DFT results

Q: What does DFT-PBEsol give for Mo2Ta2C3 [C2/m]?
A: The mean atomic volume is 11.7 Å³/atom.